A neutral Mg-on-La antisite defect in MgLaNi<sub>2</sub>Si<sub>2</sub> (magnesium lanthanum nickel silicide) (space group No. 164) (24-atom cell, from the pure elements) was studied in SevenNet-0 (machine-learned potential), where its defect formation energy equals 2.00 eV.
Within r2SCAN, a neutral Bi vacancy in CuSnBiSe<sub>3</sub> (copper tin bismuth selenide) (space group No. 11) (24-atom cell, from the pure elements) is found to have a defect formation energy of 0.90 eV.
A neutral Au vacancy (site 1 of 3) in Ni3Au3InSn5 (space group P3m1) (36-atom cell, from the pure elements) was studied in PET-OMat-S (machine-learned potential), where its defect formation energy equals 1.17 eV.
Neutral interstitial N in SrMg<sub>2</sub>N<sub>2</sub> (strontium magnesium nitride) (space group No. 99) (30-atom cell, from the pure elements) was studied in MACE-MPA-0 (machine-learned potential), where its defect formation energy equals 0.08 eV.
A neutral Nb-on-Mo antisite defect in Hf<sub>2</sub>NbMo<sub>3</sub> intermetallic (space group No. 166) (24-atom cell, from the pure elements) was studied in PBEsol, where its defect formation energy equals 0.29 eV.
Within PET-OMat-S (machine-learned potential), a neutral Co-on-Ni antisite (next to 4 Cu and 8 Ni) in CoNiCu (space group P4mm) (54-atom cell, from the pure elements) is found to have a defect formation energy of 0.23 eV.
A neutral Se vacancy (next to 1 Cd, 1 Hg and 2 Zn) in Cd<sub>3</sub>HgZn<sub>2</sub>Se<sub>6</sub> (cadmium mercury zinc selenide) (space group No. 8) (36-atom cell, from the pure elements) was studied in PBEsol, where its defect formation energy equals 1.87 eV.
Within PET-OMAD-S (machine-learned potential), a neutral Cu vacancy in Cu<sub>2</sub>Ni<sub>3</sub>Ge<sub>2</sub> (copper nickel germanide) (space group No. 166) (28-atom cell, from the pure elements) is found to have a defect formation energy of 0.70 eV.
Within BEEF-vdW, a neutral Cd vacancy (site 1 of 2) in CdZn<sub>2</sub>S<sub>3</sub> (cadmium zinc sulfide) (space group No. 8) (36-atom cell, from the pure elements) (remark: doubtful: it includes the strain energy of another functional's geometry) is found to have a defect formation energy of 3.24 eV.
Within r2SCAN, a neutral Co-on-Sc antisite defect in ScCo<sub>4</sub>Au intermetallic (space group No. 216) (24-atom cell, from the pure elements) is found to have a defect formation energy of 1.92 eV.
Within optB86b-vdW, neutral interstitial Y in YLuF<sub>6</sub> (yttrium lutetium fluoride) (space group No. 225) (32-atom cell, from the pure elements) (remark: doubtful: it includes the strain energy of another functional's geometry) is found to have a defect formation energy of 2.56 eV.
Neutral C at an interstitial site in Y<sub>2</sub>AuZn<sub>3</sub>Ga<sub>4</sub> intermetallic (space group No. 115) (30-atom cell, from the pure elements) was studied in PET-OMat-S (machine-learned potential), where its defect formation energy equals 2.27 eV.